r²SCAN run on amorphous In-Zn oxide (In:Zn = 2:1), O atom (bonded to 2 In and 2 Zn at 2.06 to 2.16 Å), defect-free, quenched sample 5 (remark: such values missed their lab check; a learned potential made the glass) finished: quadrupole coupling C_Q of ¹⁷O = -1.79 MHz, field-gradient asymmetry η = 0.57
HSE06 on r2SCAN geometries run on amorphous Ga-Zn-O with Ga:Zn = 1:5, O atom (bonded to 2 Ga and 2 Zn at 1.85 to 2.35 Å), undefected host, quenched structure no. 4 (remark: such values missed their lab check; a learned potential made the glass; the sign means little, as η is near 1) finished: quadrupole coupling C_Q of ¹⁷O = -4.20 MHz
r²SCAN run on amorphous In-Ga-O with In:Ga = 1:1, O atom (bonded to 2 In and 1 Ga; 3.27 Å from the defect) at an O vacancy (charge +2; the missing O was bonded to 3 In; nearest metals In at 2.7 Å, In at 2.7 Å, Ga at 2.8 Å, In at 2.9 Å and In at 3.2 Å) (remark: such values missed their lab check; a learned potential made the glass) finished: quadrupole coupling C_Q of ¹⁷O = 5.37 MHz, field-gradient asymmetry η = 0.13
r²SCAN run on a-InGaZnO (In:Ga:Zn = 3:2:1), O atom (bonded to 2 In and 1 Ga; 3.81 Å from the defect) at interstitial H (charge +1; as a hydroxyl; nearest metals Ga at 2.4 Å, In at 2.6 Å, Ga at 2.7 Å, Ga at 3.1 Å and Ga at 3.2 Å) (remark: such values missed their lab check; a learned potential made the glass; includes a lasting rearrangement of the glass) finished: quadrupole coupling C_Q of ¹⁷O = 4.46 MHz, field-gradient asymmetry η = 0.60